{"formula": "CrVF8", "sg": "Cmcm, No. 63", "xc": "r2SCAN+U+rVV10", "volume [Å³ per atom]": 12.8}